initially bare Rh(100), after adsorbing 13.9 N per nm², 1.15 nm² cell by r2SCAN+rVV10 (remark: a rebuilt layer, which a real surface needn't reach; from a provisional projection; its electronic state is in doubt; r2SCAN+rVV10's magnetism here may be an artefact) -> mean N-Rh ICOHP (added N bonded to 5 Rh, with at least one of those over 0.6 Å above it) -3.58 eV, mean N-Rh bond order ICOBI (added N bonded to 5 Rh, with at least one of those over 0.6 Å above it) 0.48